compound & system & theory & remark & result \\
\hline
HfAl$_2$O$_5$ glass & reaction Al-O + H2 → Al-H + H-O of one molecule with one Al-O bond, in the pre-reaction complex at one representative 1.82 Å Al–O bond, attacked Al coordinated by 5 O, leaving O by 3 Al at 98° and 132° to that bond & r2SCAN+rVV10 & a learned potential made the glass; other bonds change too & distance from the attacked Al to the leaving O 1.80 Å; distance from the attacked Al to the molecule's attacking H 2.34 Å; distance from the molecule's attacking H to the transferred H 0.75 Å; distance from the leaving O to the transferred H 2.32 Å \\
Al$_3$O$_3$N glass & reaction Al-O + HCl → Al-Cl + H-O of one molecule with one Al-O bond, at one 1.72 Å bond picked as typical, with the attacked Al bonded to 3 O and 1 N, and the leaving O to 3 Al at angles of 109° and 144° to the bond, in the product & r2SCAN+rVV10 & a learned potential made the glass; other bonds change too; the molecule falls apart with no barrier; the attacked bond doesn't fully break & distance from the attacked Al to the leaving O 1.80 Å; distance from the attacked Al to the molecule's Cl 2.34 Å; distance from the molecule's Cl to the transferred H 3.48 Å; distance from the leaving O to the transferred H 0.98 Å \\